r2SCAN predicts that orthorhombic Ag<sub>2</sub>CaSe<sub>4</sub>Si(100) (space group I222) (3.5 Å thick film) has a calculated lowest direct band-gap energy E<sub>dir</sub> of 2.337 eV.